Computed values

According to LDA on r2SCAN+rVV10 geometries, a freestanding (011)-oriented ZrO₂ thin film 8 cation layers thick, cut from the ferroelectric orthorhombic Pca2_1 phase ([001] polar axis, adsorbate-free, equilibrium in-plane lattice, areas and face polarity taken before relaxation) (remark: not checked against measurements; the film left that phase as it relaxed, and what it became depends on the search) has a slab energy in excess of the bulk crystal divided by the total area of both surfaces of 1.093 J/m², a total energy relative to the bulk m-phase (P21/c) of 362.6 meV per cation and a vacuum-level shift on going from the negatively to the positively polarised face of 0.00 eV.

According to r2SCAN on r2SCAN+rVV10 geometries, a freestanding (011)-oriented HfO₂ thin film 8 cation layers thick, cut from the ferroelectric orthorhombic Pca2_1 phase (P_s along c, 2 × (F⁻ adsorbed on the + face, F replacing O on the − face) per cell of area 37 Å²) (remark: not checked against measurements; includes the effect of the field from its faces' net charge; it may have no barrier to the lower form; only metastable) has an area-normalized excess energy ΔE/2A (average of both faces, relative to the crystal and free HF and H₂O at 0 K) of 0.773 J/m² and an energy above the monoclinic bulk (space group P21/c), with HF and H₂O referenced to the free molecules at 0 K of 285.6 meV per cation.

At the one-shot HSE06 on r2SCAN+rVV10 orbitals and geometries level, a t-Hf₀.₅Zr₀.₅O₂ (112) slab in vacuum (P42/nmc, 8 cation layers) (Miller indices referred to a 3.6 × 3.6 × 5.2 Å cell, alternating Hf and Zr planes, 1 O each replaced by 2 F per surface per 37 Å² cell) (remark: not checked against measurements; the film left that phase as it relaxed, and what it became depends on the search) shows an area-normalized excess energy ΔE/2A (average of both faces, relative to the crystal and free HF and H₂O at 0 K) of 0.051 J/m² and an energy above the monoclinic bulk (space group P21/c), with HF and H₂O referenced to the free molecules at 0 K of 140.4 meV per cation.